Calculated properties

Q: What does DFT-r2SCAN give for Fᵢ diffusion in rhombohedral LaAlO₃ in #167 (q=+1) (remark: With closed shells: r2SCAN's barrier changed by +0.34 eV from the smaller supercell to the larger, so it may not be converged in the cell's size; only the highest hops were relaxed with spin polarisation)?
A: The migration barrier (at least along [1 0 0]) is 2.00 eV.

Task: estimate the r2SCAN+U on a learned potential's paths result for Mg migration by the interstitial mechanism in MgV2O4 in I41/a (charge: 2, path: the easiest).
Answer: migration barrier 0.31 eV

Q: What does DFT-r2SCAN give for Pᵢ diffusion in zinc blende BN in #216 (q=+1) (remark: only the highest hops were relaxed with spin polarisation)?
A: The migration barrier (at least along [1 1 2]) is 3.90 eV.

Q: What does DFT-r2SCAN give for Cr migration by the interstitial mechanism in AlN in P63mc (wurtzite, charge 0) (remark: only the highest hops were relaxed with spin polarisation; At the saddle of hop 1, ⟨S²⟩ is above 1, so a quintet or higher spin is mixed in too; At the saddle of hop 1 the triplet is lower still, by 0.20 eV, so the defect may change its spin there; Yamaguchi's spin projection, with the triplet's ⟨S²⟩ of 2.65, would put the pure singlet at the saddle of hop 1 at roughly 2.3 eV; If the spin changes on the way, to 4 unpaired electrons, the barrier in r2SCAN could be as low as 1.31 eV; If the spin changes on the way, to 2 unpaired electrons, the barrier in r2SCAN in the smaller cell could be as low as 1.58 eV)?
A: The migration barrier (at least along [0 1 0]) is 1.97 eV.

Q: What does DFT-HSE06 give for La migration by the interstitial mechanism in CdTe in F-43m (zinc-blende, charge +3)?
A: The migration barrier (in all three dimensions) is 0.65 eV.

Task: estimate the DFT-HSE06 result for Bi migration by the vacancy mechanism in SiC in P63mc (4H, on Si's site, paired with a vacancy of Si, charge +1, unpaired electrons: 2).
Answer: migration barrier (within the (0 0 1) plane) 6.98 eV

Task: estimate the DFT-HSE06 result for Tiᵢ diffusion in zircon-type ZrSiO₄ in #141 (q=+4) (remark: In r2SCAN a form with the displaced host atom further from the guest, or the host further rearranged, lies up to 0.6 eV below the lowest compact form; The two barriers count from different forms, which explains most of their difference).
Answer: migration barrier (along [0 0 1]) 1.18 eV

Q: What does r2SCAN on a learned potential's paths give for copper diffusion via vacancies in Cu₃PO₄ in #164 (ion charge: 1, path: the easiest)?
A: The migration barrier is 0.29 eV.

Q: What does DFT-HSE06 give for Nᵢ diffusion in monoclinic ZrO₂ in #14 (q=-3) (remark: The forms with the most distant displaced atom had only the larger supercell's lighter search, so a lower path is likelier than usual)?
A: The migration barrier (along [0 0 1]) is 1.21 eV.

Task: estimate the DFT-r2SCAN result for Fᵢ diffusion in diamond-cubic C in #227 (q=+1) (remark: only the highest hops were relaxed with spin polarisation; At the saddle of hop 2 the triplet is lower still, by 0.04 eV, so the defect may change its spin there).
Answer: migration barrier (at least along [0 1 0]) 3.35 eV

Task: estimate the DFT-r2SCAN result for S migration by the vacancy mechanism in La2O3 in P-3m1 (hexagonal, on O's site, paired with a vacancy of O, charge 0) (remark: only the highest hops were relaxed with spin polarisation).
Answer: migration barrier (at least along [1 1 0]) 2.73 eV